Calculations on FeSiB in Cmcm with r2SCAN yield an energy width of the hyperbolic regime of 0.40 eV, a chroma C* of 2, a color coordinate L* of 72, a CIE a* of 2, a CIE 1976 colour parameter b* of -0.4 and a lowest plasma energy ħω_p over all polarisations of 3.01 eV.